DFT results

harmonic transition-state theory on rev-vdW-DF2 gives the elementary step cyclo[C(CC)CHCHC(CH)CHCH]* + O* -> cyclo[C(C)CHCHC(CC)CHCH]* + OH* on the Ru(0001) surface (remark: this method missed its lab check on barriers) a log10 of the forward rate coefficient in s⁻¹ per surface site at 200 °C, for unit coverages of the reactants of -1.4, a log10 of the forward rate coefficient in s⁻¹ per surface site at 300 °C, for unit coverages of the reactants of 1.2, a log10 of the forward rate coefficient in s⁻¹ per surface site at 400 °C, for unit coverages of the reactants of 3.1 and a log10 of the site-normalized backward rate constant in s⁻¹ at unit coverages, 300 °C of 5.3.

harmonic transition-state theory on r²SCAN+rVV10//rev-vdW-DF2 predicts that the reaction MoO2(C2H4)Br* → MoO2Br* + C2H4* on Mo(110) (remark: the same calculation in rev-vdW-DF2 missed its lab check on barriers) has a lg(k<sub>fwd</sub>/s⁻¹) at 200 °C of 7.4, a lg(k<sub>fwd</sub>/s⁻¹) at 300 °C of 8.5, a lg(k<sub>fwd</sub>/s⁻¹) at 400 °C of 9.2 and a log10 of the site-normalized backward rate constant in s⁻¹ at unit coverages, 300 °C of 6.4.

harmonic transition-state theory on rev-vdW-DF2 gives the reaction of adsorbed RuO(OH) with adsorbed H to form adsorbed RuO and adsorbed H<sub>2</sub>O on the Al-terminated (100) facet of RuAl (remark: this method missed its lab check on barriers; a lower path, on which other bonds change too, may exist; only an estimate, as no saddle converged) a log10 of the forward rate coefficient in s⁻¹ per surface site at 200 °C, for unit coverages of the reactants of 1.7, a log10 of the forward rate coefficient in s⁻¹ per surface site at 300 °C, for unit coverages of the reactants of 3.8 and a log10 of the forward rate coefficient in s⁻¹ per surface site at 400 °C, for unit coverages of the reactants of 5.2.

harmonic transition-state theory on rev-vdW-DF2 predicts that Ta–ring bond cleavage on Si-terminated TaSi<sub>2</sub>(10-12) (Ta(cyclo[CCHCHCHCH])(CO)<sub>4</sub>* → Ta(CO)<sub>4</sub>* + cyclo[CCHCHCHCH]*) (remark: this method missed its lab check on barriers; the surface itself rearranges; the barrier may be far too high, as the path may not begin at the reactant's lowest pose) has a lg(k<sub>fwd</sub>/s⁻¹) at 200 °C of 5.6, a lg(k<sub>fwd</sub>/s⁻¹) at 300 °C of 7.5, a lg(k<sub>fwd</sub>/s⁻¹) at 400 °C of 8.7 and a log10 of the site-normalized backward rate constant in s⁻¹ at unit coverages, 300 °C of 2.1.

harmonic transition-state theory on r²SCAN+rVV10//rev-vdW-DF2 predicts that oxygen-assisted abstraction NH<sub>2</sub>* + O* → NH* + OH* on Ni-terminated δ-Ni<sub>2</sub>Si(100) (axes b < a < c) (remark: the same calculation in rev-vdW-DF2 missed its lab check on barriers; a lower minimum lies just before the saddle) has a log10 of the forward rate coefficient in s⁻¹ per surface site at 200 °C, for unit coverages of the reactants of 4.8, a log10 of the forward rate coefficient in s⁻¹ per surface site at 300 °C, for unit coverages of the reactants of 6.4 and a log10 of the forward rate coefficient in s⁻¹ per surface site at 400 °C, for unit coverages of the reactants of 7.5.

harmonic transition-state theory on r²SCAN+rVV10//rev-vdW-DF2 gives the reaction cyclo[CCHCH(O)CHCH]* + O* → cyclo[CCCH(O)CHCH]* + OH* on Ir(211) (remark: the same calculation in rev-vdW-DF2 missed its lab check on barriers) a log10 of the forward rate coefficient in s⁻¹ per surface site at 200 °C, for unit coverages of the reactants of -1.2, a log10 of the forward rate coefficient in s⁻¹ per surface site at 300 °C, for unit coverages of the reactants of 1.3, a log10 of the forward rate coefficient in s⁻¹ per surface site at 400 °C, for unit coverages of the reactants of 3.1 and a log10 of the site-normalized backward rate constant in s⁻¹ at unit coverages, 300 °C of -0.5.

harmonic transition-state theory on r²SCAN+rVV10//rev-vdW-DF2 predicts that splitting of Al(C<sub>2</sub>H<sub>5</sub>)<sub>3</sub>* into Al(C<sub>2</sub>H<sub>5</sub>)<sub>2</sub>* + C<sub>2</sub>H<sub>5</sub>* on the mixed aluminum/cobalt-terminated CoAl(110) surface (remark: the same calculation in rev-vdW-DF2 missed its lab check on barriers; no saddle, as the path falls straight to the products; the slab's lower magnetic state isn't used) has a lg(k<sub>fwd</sub>/s⁻¹) at 200 °C of 13.0, a lg(k<sub>fwd</sub>/s⁻¹) at 300 °C of 13.1, a lg(k<sub>fwd</sub>/s⁻¹) at 400 °C of 13.1, a log10 of the site-normalized backward rate constant in s⁻¹ at unit coverages, 300 °C of 5.7 and a log10 γ at 300 °C, γ = reaction probability per gas-surface collision of 0.0.

harmonic transition-state theory on RPBE//rev-vdW-DF2 predicts that the reaction Al(CH3CH(CH2)CH3)(dmap)* → Al(dmap)* + CH3CH(CH2)CH3* on Al/Ni-terminated NiAl(110) (dmap: 1-dimethylamino-2-propoxide) has a lg(k<sub>fwd</sub>/s⁻¹) at 200 °C of 0.0, a lg(k<sub>fwd</sub>/s⁻¹) at 300 °C of 2.2, a lg(k<sub>fwd</sub>/s⁻¹) at 400 °C of 3.7 and a log10 of the site-normalized backward rate constant in s⁻¹ at unit coverages, 300 °C of 5.8.